Compound, Space group, Functional, Result
HfScCuSe4, Imma, r2SCAN meta-GGA, formation energy -1.41 eV/atom
CdMgLi2Cl6, R3, HSE06 hybrid DFT, calculated band gap 5.39 eV